crystal  symmetry  case  functional  remark  result
HfW3  P4/mmm  on the lattice of HfNb3  OFR2  -  density of states within about 0.2 eV of the Fermi energy 0.978 states/eV per atom; average band velocity magnitude at EF 4.871 10⁵ m/s
Ti2ZnNi3Al2  P-4m2  -  WC  -  density of states within about 0.2 eV of the Fermi energy 0.558 states/eV per atom
zirconium silicide ZrSi  Fm-3m, No. 225  -  PBEsol  -  density of states within about 0.2 eV of the Fermi energy 0.248 states/eV per atom; average band velocity magnitude at EF 4.500 10⁵ m/s; G_Hill 48.04 GPa; Hill-averaged Young's modulus 127.3 GPa; relative energy E_rel (reference: Cmcm structure) 280.2 meV per atom; Poisson's ratio νH in the Hill approximation 0.325
Ge7C  Cm  -  LDA  -  density of states within about 0.2 eV of the Fermi energy 0.073 states/eV per atom
V4C3  Cmmm  -  HSE06  -  density of states within about 0.2 eV of the Fermi energy 0.418 states/eV per atom
barium platinum germanide BaPt3Ge2  P6/mmm, No. 191  -  r2SCAN  doubtful  density of states within about 0.2 eV of the Fermi energy 0.535 states/eV per atom
MgSc2Pd3 intermetallic  P4/mmm, No. 123  at 2.5 GPa  r2SCAN+SOC  doubtful  density of states within about 0.2 eV of the Fermi energy 0.454 states/eV per atom
Ta2Ni intermetallic  Fmmm, No. 69  -  HSE06  -  density of states within about 0.2 eV of the Fermi energy 0.701 states/eV per atom; average band velocity magnitude at EF 4.759 10⁵ m/s
TiTaAl4 intermetallic  Amm2, No. 38  -  WC  -  density of states within about 0.2 eV of the Fermi energy 0.427 states/eV per atom
CuAg2SbTe4  I-42m, No. 121  +2% uniaxial strain along [100]  r2SCAN+rVV10  -  density of states within about 0.2 eV of the Fermi energy 0.348 states/eV per atom; E_strain 0.893 meV per atom; longitudinal stress in uniaxial tension (+) or compression (−) 0.472 GPa
nickel lanthanum oxide NiLa3O  Pm-3m, No. 221  -  HSE12s  -  density of states within about 0.2 eV of the Fermi energy 0.961 states/eV per atom
hafnium tantalum niobium carbide HfTa2NbC4  P4/mmm, No. 123  -  PBEsol  -  density of states within about 0.2 eV of the Fermi energy 0.315 states/eV per atom; G_Hill 216.7 GPa; Hill-averaged Young's modulus 528.0 GPa; elastic modulus C11 577.9 GPa; elastic modulus C12 224.4 GPa; elastic modulus C13 129.0 GPa
FeNi2Cu  P4/mmm  -  r2SCAN+rVV10  -  density of states within about 0.2 eV of the Fermi energy 0.614 states/eV per atom; average band velocity magnitude at EF 4.712 10⁵ m/s; degree of spin polarisation around EF -54.79 %; largest local spin magnetic moment μ_spin 2.975 Bohr magnetons
HfTiMnAu  P4mm  on the lattice of HfTiMnNi  HSE06  -  density of states within about 0.2 eV of the Fermi energy 0.538 states/eV per atom; average band velocity magnitude at EF 4.285 10⁵ m/s
La2PtNiZn4 intermetallic  Amm2, No. 38  -  PBEsol  -  density of states within about 0.2 eV of the Fermi energy 0.468 states/eV per atom; G_Hill 29.03 GPa; Hill-averaged Young's modulus 78.08 GPa; Poisson's ratio νH in the Hill approximation 0.345; polycrystalline longitudinal elastic wave velocity vl 3.733 km/s; transverse elastic wave velocity in the polycrystal 1.817 km/s
calcium iron tungsten oxide Ca2FeWO6  Fm-3m, No. 225  -  LAK  doubtful: the run may have ended in a false, metastable or unconverged electronic or spin state  density of states within about 0.2 eV of the Fermi energy 0.565 states/eV per atom; degree of spin polarisation around EF -33.01 %; largest local spin magnetic moment μ_spin 1.715 Bohr magnetons